At the TASK level, SrTeH6 (No. 12) (remark: doubtful) shows a hole effective mass m_h* harmonically averaged over directions of 0.576 mₑ.

According to r2SCAN+D3(BJ), a sheet of Ta2Te2Se (C2/m) (1 layer) has a workfunction of 4.92 eV.

At the r2SCAN+SOC level, MgCdZnS3 (No. 186) shows a hole effective mass m_h* harmonically averaged over directions of 0.641 mₑ.

At the r2SCAN meta-GGA level, Ti substituting for Pb in rocksalt PbTe (1 out of 16) shows a net spin magnetization integrated over the cell of 2 Bohr magnetons and a maximum local spin moment of 1.818 Bohr magnetons.

At the DFT (PBEsol) level, Ta substituting for Nb in PbNbF6 (Fm-3m) (1 in 4) shows an electronic density of states near the Fermi level (within about 0.4 eV) of 1.008 states/eV per atom.

At the PBEsol+DMFT level, Fe8Zn (No. 139) shows a largest persistent d-electron local moment in the paramagnet of 1.830 Bohr magnetons and a largest instantaneous d-shell magnetic moment of 2.357 Bohr magnetons.

According to HSE06 hybrid DFT, BaPt2In (10-10) (No. 194) (8.0-Å-thick slab) has a workfunction of 3.50 eV.

At the mBEEF level, a neutral Sc vacancy (next to 1 As, 3 Bi and 2 P) in Sc4PAsBi2 (P2/m) (32-atom cell, from the pure elements) (remark: doubtful: it includes the strain energy of another functional's geometry) shows a defect formation enthalpy ΔH_f of 3.41 eV.